formula  symmetry  theory  mean atomic volume [A^3/atom]
Sn$_3$Se$_4$TeS  Cm  optB88-vdW  27.4